DFT results

## Cu$_{3}$Sn (Pmmn), -1.6% biaxial strain in the (001) plane
MACE-MPA-0 (machine-learned potential) results
energy relative to the unstrained structure: 3.193 meV/atom
avg. in-plane stress (+ = tension): -2.230 GPa

## rock-salt strontium telluride (Fm$\bar{3}$m), -3.6% biaxial strain in the (111) plane, other dimensions held
GGA-PBEsol results
energy relative to the unstrained structure: 25.62 meV/atom
avg. in-plane stress (+ = tension): -3.411 GPa

## Ba$_{2}$ZrSnO$_{6}$ (P4/mmm), +1.2% biaxial strain in the (001) plane
GGA-PBE results
energy relative to the unstrained structure: 3.823 meV/atom
avg. in-plane stress (+ = tension): 3.377 GPa

## Ru2NiAl3 (Cmmm), -0.75% biaxial strain in the (001) plane
GGA-PBEsol results
energy relative to the unstrained structure: 1.807 meV/atom
avg. in-plane stress (+ = tension): -2.849 GPa

## ordered PbTe$_{0.75}$Se$_{0.25}$ (Pm$\bar{3}$m), -1% uniaxial strain along [110]
DFT-LDA results
energy relative to the unstrained structure: 0.467 meV/atom
uniaxial stress (+ tensile, − compressive): -0.518 GPa

## ordered Ta$_{0.75}$Nb$_{0.25}$N (C2), +3.38% shear strain between [010] and [100]
SevenNet-0 (machine-learned potential) results
energy relative to the unstrained structure: 5.288 meV/atom
shear stress: 4.519 GPa

## CdZnV$_{2}$O$_{7}$ (C2), +1.5% biaxial strain in the (001) plane
PET-OMat-S (machine-learned potential) results
energy relative to the unstrained structure: 1.670 meV/atom
avg. in-plane stress (+ = tension): 1.307 GPa

## Y2TaNbO8 (C2), -1.5% uniaxial strain along [010]
MACE-MPA-0 (machine-learned potential) results
energy relative to the unstrained structure: 1.561 meV/atom
uniaxial stress (+ tensile, − compressive): -2.652 GPa